DFT results

- Br₄CdCl₂IrRb (space group #5): HSE06 calculated band gap Eg 3.4 eV
- LaPdSn intermetallic (space group #187): HSE06 calculated band gap Eg 0.0 eV
- BaPt2Zn3 (space group P6/mmm): HSE06 calculated band gap Eg 0.0 eV
- TiMoGe4 (space group C2/m), on the lattice of VMoGe4: HSE06 calculated band gap Eg 0.0 eV